Computed values

- tetragonal Sr2MgGa (P4/mmm, #123): r2SCAN main component V_zz of the EFG tensor at Sr -0.17 ×10²¹ V/m², asymmetry parameter of the electric field gradient at Sr 0.00, abs(C_Q) for Sr 1.24 MHz, highest zero-field quadrupole resonance frequency of the Sr nuclei 0.206 MHz, main component V_zz of the EFG tensor at Mg 0.21 ×10²¹ V/m², asymmetry parameter of the electric field gradient at Mg 0.00
- triclinic C15H18N2O4 (P-1, #2): r2SCAN+SOC r2SCAN band gap with spin-orbit coupling 1.99 eV
- triclinic Ca5TiSn4(BO3)10 (P-1, #2): r2SCAN m_e* 20.00 m_e
- monoclinic Na3LaPu2Te6 (C2/m, #12): r2SCAN+rVV10 width of the fully spin-polarized energy window below the VBM 0.79 eV, opposite-spin CBM relative to the overall CBM 0.97 eV